Q: What does r²SCAN give for MoSi in Cmcm?
A: The mean interband ε2 from 800 to 2500 nm is 22.

Q: What does r²SCAN give for monoclinic Ca2GaGe in P21/m?
A: The mean interband ε2 from 800 to 2500 nm is 7.1.

Q: What does r²SCAN give for trigonal Ti4In2BN in P-3m1?
A: The mean interband ε2 from 800 to 2500 nm is 31.

Q: What does r²SCAN give for ThCr2Si2-type LaIr2Si2?
A: The mean interband ε2 from 800 to 2500 nm is 20.

Q: What does r²SCAN give for orthorhombic Nb2Rh3Pd3 in Pmmm?
A: The mean interband ε2 from 800 to 2500 nm is 37.

Task: estimate the r²SCAN result for VMo2Si in P42/mmc.
Answer: mean interband ε2 from 800 to 2500 nm 44

Task: estimate the r²SCAN result for Dy2Ni3Si5 in Ibam.
Answer: mean interband ε2 from 800 to 2500 nm 36

Task: estimate the r²SCAN result for NbRu2Ir in P4/mmm.
Answer: mean interband ε2 from 800 to 2500 nm 42

Q: What does r²SCAN give for orthorhombic TiTa2B4 in Immm?
A: The mean interband ε2 from 800 to 2500 nm is 35.

Task: estimate the r²SCAN result for HfTiAsP in P-3m1.
Answer: mean interband ε2 from 800 to 2500 nm 35

Q: What does r²SCAN give for Ni4GeSi3 in P21/m?
A: The mean interband ε2 from 800 to 2500 nm is 15.

Q: What does r2SCAN+rVV10 give for tetragonal Ba2La2Sb2O in I4/mmm?
A: The mean interband ε2 from 800 to 2500 nm is 8.3.

Q: What does r²SCAN give for trigonal Zr2PdAu3Al2 in P3m1?
A: The mean interband ε2 from 800 to 2500 nm is 22.

Q: What does r²SCAN give for La2Ir5Ge4 in Fmmm?
A: The mean interband ε2 from 800 to 2500 nm is 26.

Q: What does r²SCAN give for hexagonal MgMn4GaC2 in P-6m2?
A: The mean interband ε2 from 800 to 2500 nm is 44.

Q: What does r²SCAN give for hexagonal Ni2HfSi in P63/mmc?
A: The mean interband ε2 from 800 to 2500 nm is 22.

Task: estimate the r²SCAN result for tetragonal TiCuSb in I4/mmm.
Answer: mean interband ε2 from 800 to 2500 nm 27

Task: estimate the r²SCAN result for orthorhombic Y3Pd4Ge4 in Immm.
Answer: mean interband ε2 from 800 to 2500 nm 22

Q: What does r²SCAN give for rhombohedral Sc2Mg2Zn15 in R-3m?
A: The mean interband ε2 from 800 to 2500 nm is 47.

Q: What does r2SCAN+rVV10 give for rhombohedral La4Y3MgTe8 in R-3m?
A: The mean interband ε2 from 800 to 2500 nm is 8.1.

Q: What does r²SCAN give for Ta2ZnGa2Al3 in P-4m2?
A: The mean interband ε2 from 800 to 2500 nm is 15.

Q: What does r²SCAN give for tetragonal Sr2ScNi3As4 in P-4m2?
A: The mean interband ε2 from 800 to 2500 nm is 16.

Task: estimate the r²SCAN result for tetragonal ScZrRuGa in P4mm.
Answer: mean interband ε2 from 800 to 2500 nm 30

Q: What does r²SCAN give for orthorhombic ordered PdGe0.5Si0.5 in Pmc21?
A: The mean interband ε2 from 800 to 2500 nm is 25.

Q: What does r²SCAN give for orthorhombic Ca6Pt5Ag in Cmmm?
A: The mean interband ε2 from 800 to 2500 nm is 40.

Q: What does r²SCAN give for monoclinic W2As3 in P21/m?
A: The mean interband ε2 from 800 to 2500 nm is 28.

Task: estimate the r²SCAN result for Ce3B2N4 in Immm.
Answer: mean interband ε2 from 800 to 2500 nm 19

Task: estimate the r²SCAN result for Sc2ZrCu4Si4 in Immm.
Answer: mean interband ε2 from 800 to 2500 nm 24

Q: What does r²SCAN give for tetragonal ordered Hf0.5Zr0.5PdCuAl in P-4m2?
A: The mean interband ε2 from 800 to 2500 nm is 28.

Q: What does r²SCAN give for Y3TaRu4 in P4/mmm?
A: The mean interband ε2 from 800 to 2500 nm is 29.

Task: estimate the r²SCAN result for tetragonal Ta2RhCu in P4mm.
Answer: mean interband ε2 from 800 to 2500 nm 39

Task: estimate the r²SCAN result for orthorhombic LaNi6Sn6 in Immm.
Answer: mean interband ε2 from 800 to 2500 nm 35